{"formula": "CsK3Ta3BiO12", "sg": "R-3m", "xc": "MACE-MPA-0 (machine-learned potential)", "Debye temperature Θ_D from the average sound velocity [K]": 502.8}
{"formula": "CdHgOSe", "sg": "Pca2_1", "xc": "GGA-PBEsol", "Debye temperature Θ_D from the average sound velocity [K]": 155.0}
{"formula": "Cs2MgBr2Cl2", "sg": "I4/mmm", "xc": "revPBE0", "Debye temperature Θ_D from the average sound velocity [K]": 144.1}
{"formula": "CsSnSb", "sg": "P63mc", "xc": "GGA-PBEsol", "Debye temperature Θ_D from the average sound velocity [K]": 152.9}
{"formula": "SnC5Si2", "sg": "I-4", "xc": "r2SCAN meta-GGA", "Debye temperature Θ_D from the average sound velocity [K]": 939.5}
{"formula": "Co3Cu", "sg": "Pmmn", "xc": "EAM (force field)", "Debye temperature Θ_D from the average sound velocity [K]": 404.2}
{"formula": "SrMgIn3", "sg": "F222", "xc": "GGA-PBEsol", "Debye temperature Θ_D from the average sound velocity [K]": 239.4}
{"formula": "HfTiGe4", "sg": "C2/m", "xc": "GGA-PBEsol", "Debye temperature Θ_D from the average sound velocity [K]": 379.9}
{"formula": "AuCu2Mg", "sg": "F222", "xc": "GGA-PBEsol", "Debye temperature Θ_D from the average sound velocity [K]": 268.8}
{"formula": "Pd3Cu3Au2", "sg": "Cmmm", "xc": "EAM (force field)", "Debye temperature Θ_D from the average sound velocity [K]": 244.4}
{"formula": "Cs2LiSb", "sg": "Cmcm", "xc": "GGA-PBEsol", "Debye temperature Θ_D from the average sound velocity [K]": 113.5}
{"formula": "RbNaCdO2", "sg": "C2/c", "xc": "GGA-PBEsol", "Debye temperature Θ_D from the average sound velocity [K]": 184.5}